optB88-vdW//rev-vdW-DF2 predicts that CCHC* → CHC* + C* on N/Rh(111) (N precoverage = 6.0 nm⁻²) (slab cell with a surface area of 1.01 nm²) (remark: not checked against measurements; the layer has a lower arrangement that the search missed) has an energy change of the surface reaction, each species adsorbed on its own of 0.78 eV.

rev-vdW-DF2 gives SiH<sub>4</sub>* + Cl* ⟶ SiH<sub>3</sub>* + HCl* over the Si-terminated tetragonal-phase MoSi<sub>2</sub>(112) slab precovered with 4.8 Cl atoms per nm² (slab cell with a surface area of 1.24 nm²) (remark: the surface itself rearranges; the layer rearranges into a higher form than its reference, and a lower one may exist) a transition-state Si–H bond length for the bond being broken of 1.81 Å, a H–Cl distance in the transition state, forming bond of 1.68 Å, an abs(ν<sub>imag</sub>) at the TS, rigid slab of 798 cm⁻¹, a net Bader charge of the adsorbate at the transition state of -0.27 e and a zero-point energy correction to the forward activation energy of -0.10 eV.

HSE gives near-interfacial V_O in an amorphous La<sub>2</sub>O<sub>3</sub>/HfO<sub>2</sub> bilayer, both layers amorphous (z = 1.3 Å into a-HfO<sub>2</sub> (z = 0 at interface 1), bonding neighbors: 3 Hf, 1 La) (remark: one site in one model; this method missed its lab check) an a<sub>iso</sub> (177Hf, atom with the most spin, q = -1) of 23.9 MHz.

RPBE predicts that interstitial S at a high-Σ asymmetric grain boundary in bcc Mo (Σ75, (3 -4 0)/(2 -11 10), 52.2°) (93 sites prescreened with a machine-learned potential, this one at rank 67 from the most stable, 0.67 solute atoms per square nanometre) (remark: not checked against measurements) has a solute segregation energy with respect to the most stable solute site in bulk Mo (negative for attraction) of -0.13 eV.

r²SCAN+rVV10 predicts that a B atom (bonded to 3 H, and to N and 2 Ti of the surface) of intact adsorbed BH3 on bare TiN (100) substrate (adsorbate coverage of 0.86 per nm²) has a shortest B–H bond length of 1.22 Å, a distance from B to its farthest bonded H neighbor of 1.27 Å, a B–N bond length to the surface of 1.54 Å, a B–Ti bond length to the surface of 2.51 Å and a vertical distance above the highest heavy atom of the adsorbate-free surface of 1.5 Å.

r²SCAN+rVV10 gives GaN(10-10), with one OH on each top Ga and one H on each top N, after adsorbing 1.0 HF per nm² (0.99 nm² cell) (remark: a rebuilt layer, which a real surface needn't reach) a q_H from Bader charge analysis, averaged over added H with 1 N in the first coordination shell of 0.37 e and a ⟨d(H–N)⟩ for added H bonded to 1 N of 1.012 Å.

r²SCAN predicts that a Ru interstitial (Ru<sub>i</sub>) in 4H-SiC (N↑ − N↓ equivalent to 1 μB at q = +1 and 0 μB at q = 0, higher-lying local minimum at q = +1) (remark: one charge is never the lowest (negative U); from an extrapolated curve; such barriers missed their lab check, and real ones can be far lower) has a classical thermal barrier for hole capture from the 1D configuration-coordinate model, starting charge state 0 of 0.64 eV.

HISS predicts that interstitial hydrogen in amorphous indium tin zinc oxide (In:Sn:Zn = 3:1:2) (mean over samples, Fermi level at the conduction band minimum, against ½H<sub>2</sub>) (remark: a learned potential made the glass; not checked against measurements) has a site-minimum formation energy, charge +1 of -1.01 eV and an E<sub>form</sub> at the most stable site (q = -1, hydride only for q = -1) of 0.69 eV.

r²SCAN predicts that a Ge dangling bond (backed by two Ge and one Si) near the interface of SiO2 on relaxed Si0.25Ge0.75(001) (0.5 Å into the Si0.25Ge0.75 from interface 2, total charge 0, reaction: Ge-H → bare Ge + H on a nearby anion) (remark: one path at one site in one model; only H's modes are counted; the same calculation in HSE06 missed its lab check) has a ΔZPE of the forward barrier for H of -0.079 eV, a ZPE(TS) − ZPE(initial state), D isotope of -0.056 eV, a zero-point vibrational energy correction to the reverse activation barrier, ordinary hydrogen (¹H) of -0.175 eV, a ΔZPE of the reverse barrier with deuterium of -0.124 eV, a ΔZPE of reaction for H of 0.096 eV and a difference in zero-point energy between products and reactants, with deuterium of 0.068 eV.

RPBE predicts that an ordered alloy formed by replacing 1 out of every 16 Ge atoms with P in Ge in Fd-3m (neutral Ge<sub>15</sub>P supercell, space group F-43m, (111)[11-2] shear, all other stress components relaxed) has a τ<sub>true</sub> at shear strain γ = 1.4% of 0.37 GPa, a τ<sub>true</sub> at shear strain γ = 3.5% of 0.90 GPa, a τ<sub>true</sub> at shear strain γ = 7% of 1.66 GPa, a τ<sub>true</sub> at shear strain γ = 10.5% of 2.40 GPa, a τ<sub>true</sub> at shear strain γ = 14% of 3.04 GPa and a τ<sub>true</sub> at shear strain γ = 17.5% of 3.56 GPa.

harmonic transition-state theory on rev-vdW-DF2 gives the decomposition of surface-bound OCFO to surface-bound CFO and oxygen adatom on Cu(111) (remark: this method missed its lab check on barriers) a lg(k<sub>fwd</sub>/s⁻¹) at 200 °C of -7.6, a lg(k<sub>fwd</sub>/s⁻¹) at 300 °C of -4.1, a lg(k<sub>fwd</sub>/s⁻¹) at 400 °C of -1.6 and a log₁₀(k_−1/s⁻¹), reverse step, per site with θ = 1 for each reacting adsorbate, T = 300 °C of 6.8.

DD-PBE0 gives interstitial H in amorphous In-Ga-Mg oxide (In:Ga:Mg = 1:1:1) (remark: a learned potential made the glass; not checked against measurements; in r2SCAN it would probably ionise first at some sites) a SD over sites of the lowest one-hop barrier, H moving among the metal atoms, q = -1 of 0.33 eV.

r²SCAN gives an O vacancy near the HfO<sub>2</sub>/Ga-terminated GaAs(001) interface (1.1 Å into the amorphous HfO2 from interface 2, the lower cation-terminated (001) face of GaAs against HfO2, at a site bonded to 1 Ga + 2 Hf) (remark: one site in one model; one charge is only metastable; includes a wider rearrangement of the stack; the defect moves or rebonds away from this site; not converged with the cell's size; a lower structure may be missing; the same calculation in HSE06 missed its lab check) an energy of the +2/+1 transition level relative to the valence-band edge of GaAs of 3.42 eV and an energy of the +2/0 transition level relative to the valence-band edge of GaAs of 1.72 eV.

HSE predicts that a Zn–Se defect pair (Zn<sub>Si</sub>–Se<sub>Si</sub>) in c-Si (net spin moment: 1 μB for charge +1, 0 μB for charge 0) (remark: such values missed their lab check) has an effective mode energy in charge state +1, one-dimensional +1/0 configuration coordinate of 24 meV, a relaxation energy in charge state 0, from the equilibrium geometry of charge state +1 of 0.14 eV, a Huang–Rhys factor S for relaxation in charge state 0 from the geometry of charge state +1 of 5.0, an effective mode energy in charge state 0, one-dimensional +1/0 configuration coordinate of 28 meV and an emission FWHM at 0 K for electron capture in charge state +1 of 0.15 eV.

ωB97M-V//ωB97X-D3(BJ) predicts that the gas-phase protolysis Co(EtCp)2 + HCl → Co(EtCp)Cl + EtCpH (EtCpH: 1-ethylcyclopentadiene) (remark: this method missed its lab check on transition metals' reaction enthalpies) has a heat of reaction ΔH at 298 K of -0.5 kJ/mol, a reaction free energy ΔG at 100 °C and 1 bar of -31.2 kJ/mol, a reaction free energy ΔG at 200 °C and 1 bar of -38.4 kJ/mol, a reaction free energy ΔG at 300 °C and 1 bar of -45.2 kJ/mol and a reaction free energy ΔG at 400 °C and 1 bar of -51.8 kJ/mol.

r²SCAN+rVV10 predicts that the reaction Al-O + NH3 → Al-NH2 + H-O of one molecule with one Al-O bond in amorphous Al2SiO5 (at one 1.72 Å bond picked for a low transition state and for a low product, with the attacked Al bonded to 4 O, and the leaving O to 2 Al at an angle of 169° to the bond) (remark: barely checked against measurements; a learned potential made the glass; other bonds change too; probably about 0.2 eV too low, to judge by coupled cluster on molecules; the search is unsure in glasses with a metal; the attacked bond doesn't fully break) has a reaction barrier measured from the free molecule and the empty glass of -0.39 eV.